- Au (111)/C40-structured NbSi2 (11−21): r2SCAN+rVV10 interface separation energy 2.55 J/m², metal–substrate work of adhesion W_a (not exceeding 2σ_metal) 2.45 J/m², contact angle θ 0 degrees, equilibrium interface separation d_eq 2.11 Å
- cubic LuRh2 (111)/cubic CdTe (110) junction: r2SCAN+rVV10 (remark: this method failed a lab check: work of separation) work of separation per unit area 1.82 J/m²
- cubic NiAl (110) on top of chalcopyrite ZnSnSb2 (110): r2SCAN+rVV10 with HSE06 band edges (remark: this method failed a lab check: a barrier's change between two metals on one substrate) n-type SBH 0.23 eV, p-type SBH 0.13 eV
- orthorhombic Ba2ZnAs2 (010)/rhombohedral KPrTe2 (10-14): r2SCAN+rVV10 with HSE06 band edges (remark: 4f levels left out) valence band offset (Ba2ZnAs2 relative to KPrTe2) 0.55 eV, conduction band offset (Ba2ZnAs2 relative to KPrTe2) 0.07 eV
- Ta3Au on InGaP2 (110): r2SCAN with HSE06 band edges (remark: this method failed its lab check) n-type SBH 0.64 eV, p-type SBH 1.09 eV
- hexagonal ScB2 (0001) on top of monoclinic Te2O5 (001): r2SCAN+rVV10 with HSE06 band edges (remark: this method failed a lab check: a barrier's change between two metals on one substrate) n-type SBH 0.63 eV, p-type SBH 2.70 eV
- Al in place of Si at the interface of TiSi(111) on Si(001), 0.56×10¹⁴ per cm²: r²SCAN (remark: the reference site may not be converged; an idealized interface; this method failed its lab check) energy change on moving the impurity from bulk silicon to the interface -1.19 eV, E_seg (relative to bulk TiSi) -1.08 eV
- B2 HoMg (100) on top of orthorhombic SrV2O6 (001): r2SCAN+rVV10 with HSE06 band edges (remark: this method failed a lab check: a barrier's change between two metals on one substrate; 4f levels left out) n-type SBH 0.55 eV, p-type SBH 3.65 eV
- hexagonal NbSi2 (0001)/monoclinic AsS2 (100) junction: r2SCAN+rVV10 minimum distance across the interface d_min 2.19 Å, interface dipole potential -0.58 eV
- D88 Ti5Si3 (10-10)/cubic YIr2 (110) junction: r2SCAN+rVV10 work of separation per unit area 5.78 J/m², minimum distance across the interface d_min 2.31 Å, contact potential difference V_CPD -0.80 eV
- tetragonal NbP (103)/cubic CaF2 (111) junction: r2SCAN+rVV10 (remark: this method failed a lab check: work of separation) work of separation per unit area 0.57 J/m²
- Ia-3d Gd3Ga5O12(110) on I4/mmm Ba2ZnN2(110): r2SCAN+rVV10 with HSE06 band edges (remark: 4f levels left out) valence band offset (Gd3Ga5O12 relative to Ba2ZnN2) -2.62 eV, conduction band offset (Gd3Ga5O12 relative to Ba2ZnN2) 1.40 eV